With PET-OMat-S (machine-learned potential), we obtain for YSc2In2N5 [R-3m] (R-3m-type order, 0% pairs of dissimilar atoms) a volume of 12.8 Å³ per atom. Calculations on Si3CO8 [C2] with DFT-PBEsol yield a volume of 11.8 Å³ per atom. With PBE+D3, we obtain for Bi2Sr2MgCu2O8 [I4/mmm] a volume of 14.2 Å³ per atom. With DFT-PBEsol, we obtain for AgAl7 [C2/m] (at p = 3 GPa) a volume of 15.7 Å³ per atom. With DFT-PBE, we obtain for Al2CS [R3m] a volume of 15.9 Å³ per atom. Calculations on TaHfS3Te [P3m1] (at 0.5 GPa) with r2SCAN+D3(BJ) yield a volume of 22.5 Å³ per atom. With DFT-r2SCAN, we obtain for Ta2VNb3C6 [C2/m] ((100)-plane biaxial strain: +2.25%) a volume of 11.3 Å³ per atom. Calculations on InGaScAlO6 [Cm] with PET-OMat-S (machine-learned potential) yield a volume of 11.8 Å³ per atom. With DFT-PBEsol, we obtain for Mg2LaSbO6 [R-3] a volume of 12.9 Å³ per atom. With EAM (force field), we obtain for NiCu [Cmmm] (at p = 12 GPa) a volume of 10.7 Å³ per atom. With DFT-PBEsol, we obtain for TiZrGe [Cmcm] ((001)-plane biaxial strain: -2.4%) a volume of 17.3 Å³ per atom. Calculations on Pr3Fe8B6 [Fmmm] with DFT-PBE yield a volume of 12.1 Å³ per atom. With DFT-PBEsol, we obtain for CoNiSi4 [P4/mmm] (+3% biaxial strain in the (001) plane) a volume of 13.0 Å³ per atom. With DFT-PBE, we obtain for GdGa3O6 [Cm] a volume of 12.6 Å³ per atom. With SevenNet-0 (machine-learned potential), we obtain for Al6Se7 [P21/m] a volume of 21.4 Å³ per atom. Calculations on MgSn5O6 [Cm] (at 5 GPa) with r2SCAN+D3(BJ) yield a volume of 15.3 Å³ per atom.